Within r²SCAN, W on In's site in InGaZnO4 [P2/m] (Ga and Zn ordered in rows, charge +3, on the In site with 6 O at 2.15 to 2.21 Å) (remark: such values missed their lab check, which had only other elements) is found to have an initial-state In 3d binding-energy shift from the perfect crystal (one atom 3.3 Å from the defect's centre, the lower in value of 2 sorts there) of 0.97 eV, an initial-state In 3d binding-energy shift from the perfect crystal (one atom 3.3 Å from the defect's centre, the higher in value of 2 sorts there) of 1.12 eV, an initial-state In 3d binding-energy shift from the perfect crystal (mean over 2 atoms 3.4 Å from the defect's centre, the lower in value of 2 sorts there) of 1.06 eV, an initial-state In 3d binding-energy shift from the perfect crystal (one atom 3.4 Å from the defect's centre, the higher in value of 2 sorts there) of 1.29 eV, an initial-state In 3d binding-energy shift from the perfect crystal (one atom 3.5 Å from the defect's centre) of 1.18 eV and an initial-state Zn 2p binding-energy shift from the perfect crystal (one atom 3.6 Å from the defect's centre) of 0.87 eV.

The etch step (*Si)(*SiH)SiF2 → the surface without it + SiF2(g) (SiF2 leaving; once the site has reacted with 1 HF) on H/Si(110) at a coverage of one H on every top-layer Si atom (A_cell = 1.25 nm²) was studied in r2SCAN+rVV10, where its zero-point correction to the activation barrier equals -0.05 eV and its zero-point correction to the reaction energy (to the separated products) equals -0.09 eV.